First-principles data

harmonic transition-state theory on rev-vdW-DF2 gives CO* dissociation to C* and O* on Mo(110) at a precoverage of 7.1 CO nm⁻² (cell cross-section 1.12 nm^2) (remark: this method missed its lab check on clean surfaces' barriers; the layer rearranges into a higher form than its reference, and a lower one may exist; the barrier may be too high, as the path starts above the reactants' lowest state) a log10 of the backward rate constant in s⁻¹ (300 °C, per site at unit coverages) of -11.3.